HSE06 run on (100)-oriented RaAg2SnSe4 surface [I222], t_film = 10.5 Å (remark: doubtful: the cells may differ in a second way, such as a distortion that only some of them made, so their differences needn't come from the stated change) finished: computed band gap = 1.6 eV
r2SCAN run on (10-10)-oriented CaBi surface [P63/mmc], t_film = 4.2 Å (remark: doubtful) finished: work function = 2.8 eV
vdW-DF3-opt2 run on (101)-oriented Ir2Rh surface [I4/mmm], t_film = 10.5 Å finished: work function = 5.3 eV
r2SCAN run on CdZn7S6Se2 [P3m1], neutral Cd on the Zn site (site 6 of 7), 48-atom supercell finished: mean outward shift of the defect site's first shell of neighbours = 0.159 Å, largest shift of a host atom = 0.173 Å